According to DFT (r2SCAN), RhV₆Hf in Pm, monoclinic has a formation energy from the elements of -0.14 eV atom⁻¹.

According to r²SCANh, MoLi₃N₃ in Cc, monoclinic has a formation energy from the elements of -0.72 eV atom⁻¹.

According to DFT (r2SCAN), Mg₂Ge₂O₆ in C2, monoclinic has a formation energy from the elements of -1.77 eV atom⁻¹. In the lab, MgGeO3 (phase not stated) shows a formation enthalpy of -1208.3 kJ/mol (298 K).

According to DFT (r2SCAN), Fe₉Th₂Si in P3m1, trigonal has a formation energy from the elements of -0.06 eV atom⁻¹.

According to DFT (r2SCAN), Mn3Ni in I4/mmm has a formation energy from the elements of -0.13 eV atom⁻¹.

According to r²SCAN+U, AlCuLa₂O₆ in R32, rhombohedral has a formation energy from the elements of -2.97 eV atom⁻¹.

At the DFT (r2SCAN) level, mu-phase Co₇W₆ shows a formation energy from the elements of 0.10 eV atom⁻¹.

At the DFT (r2SCAN) level, Ba3Sn3Bi4 in Cm shows a formation energy from the elements of -0.62 eV atom⁻¹.

According to r²SCAN+rVV10, In₂TeSe₂ in I4₁md, tetragonal has a formation energy from the elements of -0.58 eV atom⁻¹.

At the r²SCAN+rVV10 level, PdC in P2₁/m, monoclinic shows a formation energy from the elements of 0.09 eV atom⁻¹.

According to DFT (r2SCAN), Mg2Zn2SiN4 in Pbca (no spin) has a formation energy from the elements of -0.76 eV atom⁻¹.

According to r²SCAN+U, ScFeZn₂O₅ in P6₃/mmc, hexagonal has a formation energy from the elements of -2.31 eV atom⁻¹.

According to r²SCAN+U, Tl2NiGeO5 in P-1 has a formation energy from the elements of -1.27 eV atom⁻¹.

According to DFT (r2SCAN), B₅C₃₆N₅ in Cm, monoclinic has a formation energy from the elements of -0.27 eV atom⁻¹.

According to DFT (r2SCAN), AlRu₄Co₃ in Im3̄m, cubic has a formation energy from the elements of -0.01 eV atom⁻¹.

According to DFT (r2SCAN), BaMoSe4 in P4/nbm has a formation energy from the elements of -1.03 eV atom⁻¹.

At the DFT (r2SCAN) level, ZrB₃ in R3̄m, rhombohedral shows a formation energy from the elements of -0.45 eV atom⁻¹.

At the r²SCAN+rVV10 level, Zr₂YTe₃ in Amm2, orthorhombic shows a formation energy from the elements of -1.20 eV atom⁻¹.

At the DFT (r2SCAN) level, GaCoB in C2/m, monoclinic shows a formation energy from the elements of -0.15 eV atom⁻¹.

At the r²SCAN+rVV10 level, Co3TiS5 in Cm shows a formation energy from the elements of -0.74 eV atom⁻¹.

According to r²SCAN+rVV10, RhCoFeSbAs₄ in P2₁/c, monoclinic has a formation energy from the elements of -0.29 eV atom⁻¹.

At the DFT (r2SCAN) level, In₈AgCr in P4/nmm, tetragonal shows a formation energy from the elements of 0.02 eV atom⁻¹.

According to r²SCAN+U+rVV10, Fe₁₄O₂₃H₄ in C2, monoclinic has a formation energy from the elements of -1.58 eV atom⁻¹.

According to DFT (r2SCAN), TaSi in P2₁3, cubic has a formation energy from the elements of -0.46 eV atom⁻¹.

At the r²SCAN+rVV10 level, WMg₂Se₅ in P1, triclinic shows a formation energy from the elements of -0.92 eV atom⁻¹.

According to DFT (r2SCAN), Bi₂CaTeSe₃ in Pnma, orthorhombic has a formation energy from the elements of -0.84 eV atom⁻¹.

At the r²SCAN+U+rVV10 level, PdFeBi₂O₆ in Pc, monoclinic shows a formation energy from the elements of -1.26 eV atom⁻¹.

According to DFT (r2SCAN), CuRuO3 in Cmmm has a formation energy from the elements of -0.93 eV atom⁻¹.

According to hybrid DFT (HSE06), V₂K₃O₆ in Cmmm, orthorhombic has a formation energy from the elements of -2.19 eV atom⁻¹.

According to DFT (r2SCAN), HfN in P6₃/mmc, hexagonal has a formation energy from the elements of -1.92 eV atom⁻¹. Experimentally, HfN (cubic, Fm-3m) has a formation enthalpy of -373.6 kJ/mol (298 K).

According to DFT (r2SCAN), GaCu₂Ge in P2₁, monoclinic has a formation energy from the elements of 0.08 eV atom⁻¹.

At the DFT (r2SCAN) level, AlSiCN in Pna2₁, orthorhombic shows a formation energy from the elements of -0.84 eV atom⁻¹.